Computed values

At the HSE06 level, the Fr₂RbNbTe₄(1 0 0) surface (I4̄2m, #121) (9.2 Å film) (remark: doubtful: the cells may differ in a second way, such as a distortion that only some of them made, so their differences needn't come from the stated change) shows an E_surf of 0.11 J m⁻².
At the HSE06 level, the (110) surface of ZrRuRhGa (F-43m) (4.4 Å film) (remark: doubtful: it includes the strain energy of another functional's geometry) shows an E_surf of 2.11 J m⁻².
At the HSE06 level, the Y₃Ir₂NiAl₃(101̄0) surface (P6̄2m, #189) (12.0 Å film) (remark: doubtful: it includes the strain energy of another functional's geometry) shows an E_surf of 1.62 J m⁻².
According to HISS, the (101) surface of Ti4CuBi2 (I4/mcm) (8.7 Å film) (remark: doubtful: it includes the strain energy of another functional's geometry) has an E_surf of 1.35 J m⁻².
At the HSE06 level, the (100) surface of TaNi4Ga (C2/m) (4.2 Å film) (remark: doubtful: it includes the strain energy of another functional's geometry) shows an E_surf of 1.93 J m⁻².
At the PET-OMat-S (machine-learned potential) level, the Heusler TiCo₂Si(1 1 0) surface (4.0 Å film) shows an E_surf of 1.77 J m⁻².
According to PBEsol, the Zr₂TiNbN₄(112̄0) surface (P6̄m2, #187) (6.1 Å film) has an E_surf of 2.68 J m⁻².
At the r2SCAN level, the WRu₂Si(1 1 0) surface (P4/mmm, #123) (6.0 Å film) shows an E_surf of 2.70 J m⁻².
According to HSE06, the SrAgTaS₄(1 0 0) surface (P2₁/m, #11) (11.8 Å film) has an E_surf of 0.45 J m⁻².
At the r2SCAN+D3(BJ)-ATM+SOC level, the Sc₆Ge₂PTe₃(0 1 0) surface (C2/m, #12) (11.8 Å film) shows an E_surf of 1.42 J m⁻².
At the PET-OMat-S (machine-learned potential) level, the CaFeNiAs₂(1 0 0) surface (I4̄m2, #119) (6.0 Å film) (remark: not the ground state) shows an E_surf of 1.00 J m⁻².
At the r2SCAN+rVV10 level, the VNiGe(0 1 0) surface (P2₁/m, #11) (12.1 Å film) shows an E_surf of 2.41 J m⁻².
At the LDA level, the Zr₆C₃O₂(1 1 0) surface (C2/m, #12) (14.1 Å film) (remark: doubtful: it includes the strain energy of another functional's geometry) shows an E_surf of 2.95 J m⁻².
According to SevenNet-l3i5 (machine-learned potential), the AuCuIn(1 0 0) surface (I4mm, #107) (8.5 Å film) has an E_surf of 0.81 J m⁻².
According to optPBE-vdW, the MnCo₄Al₅(1 1 0) surface (P4/mmm, #123) (8.0 Å film) (remark: doubtful: it includes the strain energy of another functional's geometry) has an E_surf of 2.12 J m⁻².
At the HSE06 level, the HfAgZn(101̄0) surface (P6̄2m, #189) (20.1 Å film) (remark: doubtful: it includes the strain energy of another functional's geometry) shows an E_surf of 1.62 J m⁻².
At the PET-OMat-S (machine-learned potential) level, the CoCu₄Al₅(0 1 0) surface (C2/m, #12) (6.0 Å film) shows an E_surf of 1.45 J m⁻².
At the EAM (force field) level, the Ti₂TaCo₃(1 0 1) surface (P4/mmm, #123) (5.5 Å film) shows an E_surf of 1.99 J m⁻².
According to PET-MAD-S 1.6 (machine-learned potential), the MgPd₅Al₄(1 1 0) surface (P4/mmm, #123) (8.6 Å film) has an E_surf of 1.32 J m⁻².
At the PET-OMat-S (machine-learned potential) level, the Bi(101̄1) surface (P6₃/mmc, #194) (7.7 Å film) shows an E_surf of 0.47 J m⁻². Measurements on Bi (phase not stated) find a mean surface energy of 0.5 J/m² (513 K).
At the PBEsol+SOC level, the Mn₃Co₅Ni₂(1 1 0) surface (P4/mmm, #123) (3.4 Å film) (remark: not the ground state) shows an E_surf of 2.67 J m⁻².
According to PET-OMat-S (machine-learned potential), the Mg₂Pd₃Sb(101̄0) surface (P3̄m1, #164) (11.7 Å film) has an E_surf of 0.95 J m⁻².
According to r2SCAN, the (010) surface of MgZr3Pt2PdAl2 (Amm2) (18.6 Å film) has an E_surf of 2.13 J m⁻².
According to PET-OMAD-S (machine-learned potential), the NbRu₅Si₄(1 1 0) surface (P4/mmm, #123) (6.2 Å film) has an E_surf of 2.14 J m⁻².
According to HSE12+SOC, the LiTlZnSe₂(0 1 0) surface (C2/m, #12) (6.2 Å film) (remark: doubtful: it includes the strain energy of another functional's geometry) has an E_surf of 0.32 J m⁻².
According to PBEsol, the Fe₃Ni(0001) surface (R3̄m, #166) (5.7 Å film) has an E_surf of 2.85 J m⁻².
At the PBEsol level, the TaMnFeSn(1 1 0) surface (F4̄3m, #216) (6.4 Å film) (remark: doubtful) shows an E_surf of 2.17 J m⁻².
According to LDA, the In₂AlNP₂(1 0 0) surface (Imm2, #44) (9.4 Å film) (remark: doubtful: it includes the strain energy of another functional's geometry) has an E_surf of 0.68 J m⁻².
According to PBEsol, the AgCuF₆(112̄0) surface (R3̄, #148) (5.2 Å film) has an E_surf of 0.40 J m⁻².
According to r2SCAN+rVV10, the AuCu₂Zn(1 0 0) surface (I4̄m2, #119) (5.6 Å film) has an E_surf of 1.67 J m⁻².
At the r2SCAN+D3(BJ) level, the (100) surface of V5Pd (C2/m) (17.7 Å film) (remark: doubtful: it includes the strain energy of another functional's geometry) shows an E_surf of 3.70 J m⁻².
According to HSE06, the CoPt(1 0 0) surface (P4/nmm, #129) (10.7 Å film) (remark: doubtful: it includes the strain energy of another functional's geometry) has an E_surf of 1.38 J m⁻².